DFT results

With DFT-HSE06, we obtain for germanium at the hafnium position (GeHf) in tetragonal HfSiO4 (hafnium silicate) in I4_1/amd (remark: the carriers may be the host's own; a charge may not be stable; a further charge may be stable) a maximum stable charge state, q_max of 2 e. Calculations on the gas-phase reaction AlH2(MeCp) → AlH + MeCpH (MeCpH: 1-methylcyclopentadiene) with r²SCAN+rVV10//PBE0-D3(BJ) (remark: the same calculation in ωB97M-V missed its lab check on main-group barriers; the saddle lies below the separated products; a bond opens before this saddle, over an unknown barrier) yield an enthalpy of activation at 298 K for a single step of 199.2 kJ/mol. With DFT-r2SCAN, we obtain for a hydrogen–silicon defect pair (H(i)–Si(Ga)) in zincblende gallium arsenide in F-43m (net charge 0 e) (remark: such values missed their lab check, which had only other elements; one k-point can split like atoms by about 0.3 eV) a Ga 2p ΔBE (initial state, defective minus perfect crystal, 3-atom average at 3.0 Å from the defect center) of -0.02 eV and a Ga 2p ΔBE (initial state, defective minus perfect crystal, 5-atom average at 4.3 Å from the defect center) of 0.04 eV. Calculations on an In atom (bonded to 6 O at 2.09 to 2.38 Å) in amorphous InGaZnO4 (defect-free, quenched sample 5) with r²SCAN with semicore states (remark: such values missed their lab check, which had only other elements; a learned potential made the glass) yield a ¹¹⁵In quadrupolar coupling constant C_Q of 291 MHz. Calculations on a Zn atom (bonded to 4 O at 1.95 to 2.12 Å) in amorphous In-Ga-Zn oxide (In:Ga:Zn = 5:1:6) (defect-free, quenched sample 2) with r²SCAN with semicore states (remark: such values missed their lab check; a learned potential made the glass) yield an electric quadrupole interaction constant C_Q(⁶⁷Zn) of 24.7 MHz. Calculations on CH3CHCH2 adsorbed on Mo(321) with detailed balance with unit sticking on optB88-vdW//rev-vdW-DF2 (remark: the same calculation in rev-vdW-DF2 missed its lab check on binding energies) yield a log10 of the rate constant for desorption in s⁻¹ at 200 °C of -0.3, a log10 of the rate constant for desorption in s⁻¹ at 300 °C of 2.8 and a log10 of the rate constant for desorption in s⁻¹ at 400 °C of 4.9. Calculations on an isolated P⁰–Ti⁰ atom pair (lowest-energy electronic solution found, vs. two non-interacting atoms) with scalar-relativistic CCSD(T) (remark: not checked against measurements) yield a pair interaction energy at an interatomic distance of 0.45 Å of 982.3 eV, a pair interaction energy at an interatomic distance of 0.5 Å of 734.8 eV, a pair interaction energy at an interatomic distance of 0.6 Å of 442.7 eV, a pair interaction energy at an interatomic distance of 0.7 Å of 285.5 eV, a pair interaction energy at an interatomic distance of 0.8 Å of 184.7 eV and a pair interaction energy at an interatomic distance of 0.9 Å of 114.6 eV. Calculations on F interstitial in 2:1:1 (In:Ga:Zn) amorphous In-Ga-Zn oxide (electron chemical potential at the CBM, ½F2 as the reservoir) with DFT-r2SCAN (remark: a learned potential made the glass; not checked against measurements) yield a standard deviation of the formation energy over sites, charge state -1 of 0.17 eV.